Simulation summary

P substituting for Se (site 1 of 3) in Sc4SSe5 (C2/m) (1 in 15) was studied in HSE12s, where its electronic density of states near the Fermi level (within about 0.4 eV) equals 0.114 states/eV per atom.
A Cu-for-Co substitution in Fe3Co4Ge (iron cobalt germanide) (P4/mmm, #123) (site fraction 1/16) was studied in DFT (PBEsol), where its electronic density of states near the Fermi level (within about 0.4 eV) equals 0.860 states/eV per atom, its degree of spin polarisation around E_F equals -54.87 %, its net spin magnetisation per cell equals 55.1 Bohr magnetons and its highest spin moment of any atom equals 2.810 Bohr magnetons.